Relaxed structures from a DFT study of Y on Sc's site in ScAl7N8 (Cm)

They can include metastable forms and reference structures, such as a clean host or a free molecule. Learned potentials proposed many of the starting structures, and made any amorphous part.

A periodic cell (Al28N32Sc3Y, charge +2), relaxed in HSE06 with forces of up to 0.20 eV/Å left:
64
Lattice="-5.0116 6.3218 5.4805 5.0116 6.3218 -5.4805 -5.0257 6.3218 -5.484" pbc="T T T"
Al 0.04 11.036 -8.215
N -0.627 9.489 -7.416
Al -2.499 9.489 -7.335
Al -2.448 12.639 -7.304
N -0.522 12.635 -7.306
Al -2.529 15.796 -7.318
N -2.942 6.341 -5.493
Al 0.033 6.326 -5.454
N 2.061 6.341 -5.478
Y 4.904 6.41 -5.545
N -3.011 9.483 -5.469
Sc -0.032 9.507 -5.493
N 2.03 9.501 -5.484
Al -4.929 9.576 -5.492
Sc -5.019 12.668 -5.486
N -2.953 12.65 -5.48
N -3.02 15.819 -5.467
Al -4.971 15.807 -5.446
N -0.539 7.827 -4.497
Al -2.425 7.888 -4.537
Al 2.427 7.96 -4.507
N -5.605 10.986 -4.512
Al -2.478 11.092 -4.536
N -0.591 11.182 -4.473
Al -2.476 14.222 -4.546
N -5.602 14.326 -4.504
N -5.605 17.296 -4.493
N -5.663 8.172 -4.382
Al -4.995 11.039 -2.756
Al 0.09 10.99 -2.77
N -3.068 4.728 -2.729
Al 0.033 4.772 -2.733
N 1.936 4.754 -2.72
N -3.052 7.913 -2.73
Al 0.02 7.873 -2.715
N 1.921 7.887 -2.702
N -3.098 11.03 -2.736
Al -4.996 14.263 -2.749
N -3.091 14.255 -2.74
Al -4.927 7.895 -2.646
N -0.69 12.636 -2.167
N -5.651 9.463 -1.974
N -0.621 6.315 -1.925
Al -2.642 12.645 -1.894
N -0.516 3.14 -1.809
Al -2.45 3.165 -1.828
Al -2.497 6.311 -1.841
Al -2.429 9.487 -1.82
N -0.513 9.488 -1.811
Al -7.417 12.648 -1.833
N -5.5 12.643 -1.829
Al -4.966 6.334 0.025
N -3.027 6.332 0.013
Sc -5.033 9.506 -0.023
N -2.973 9.488 -0.007
Al -2.462 4.743 0.928
Al -2.454 7.925 0.929
Al -7.475 11.094 0.942
N -5.595 7.832 0.966
Al -2.472 11.025 0.962
N -5.579 11.16 0.983
Al -4.931 7.965 2.676
N -3.046 4.755 2.756
N -3.057 7.889 2.756

A periodic cell (Al28N32Sc3Y, charge +2), relaxed in DD-RSH-CAM:
64
Lattice="-5.0116 6.3218 5.4805 5.0116 6.3218 -5.4805 -5.0257 6.3218 -5.484" pbc="T T T"
Al 0.042 11.037 -8.215
N -0.628 9.491 -7.423
Al -2.498 9.492 -7.336
Al -2.444 12.64 -7.302
N -0.521 12.636 -7.307
Al -2.525 15.798 -7.318
N -2.94 6.342 -5.488
Al 0.026 6.327 -5.451
N 2.06 6.338 -5.476
Y 4.91 6.409 -5.544
N -3.012 9.485 -5.47
Sc -0.03 9.505 -5.5
N 2.036 9.499 -5.484
Al -4.924 9.585 -5.503
N -2.954 12.648 -5.48
Sc -5.02 12.664 -5.484
N -3.022 15.817 -5.468
Al -4.973 15.8 -5.446
N -0.54 7.827 -4.495
Al -2.422 7.892 -4.535
Al 2.414 7.955 -4.511
N -5.607 10.978 -4.509
Al -2.47 11.093 -4.535
N -0.588 11.175 -4.477
Al -2.475 14.22 -4.547
N -5.606 14.323 -4.503
N -5.601 17.293 -4.494
N -5.665 8.18 -4.381
Al -4.997 11.034 -2.753
Al 0.087 10.985 -2.778
Al -4.999 14.264 -2.751
N -3.067 4.729 -2.73
Al 0.037 4.78 -2.741
N 1.94 4.756 -2.723
N -3.055 7.91 -2.73
Al 0.021 7.872 -2.716
N 1.923 7.887 -2.705
N -3.099 11.036 -2.736
N -3.093 14.255 -2.742
Al -4.928 7.903 -2.633
N -0.695 12.642 -2.169
N -5.651 9.468 -1.964
N -0.619 6.316 -1.924
Al -2.66 12.648 -1.889
N -0.515 3.147 -1.815
Al -2.447 3.164 -1.83
Al -2.496 6.311 -1.839
Al -2.432 9.488 -1.823
N -0.517 9.489 -1.812
N -5.502 12.643 -1.828
Al -7.417 12.651 -1.831
Al -4.969 6.329 0.029
N -3.027 6.327 0.014
Sc -5.03 9.501 -0.018
N -2.967 9.487 -0.007
Al -2.463 4.739 0.933
Al -2.454 7.922 0.928
Al -7.471 11.089 0.943
N -5.597 7.825 0.971
Al -2.466 11.022 0.959
N -5.58 11.16 0.98
Al -4.927 7.977 2.671
N -3.051 4.758 2.762
N -3.057 7.891 2.756
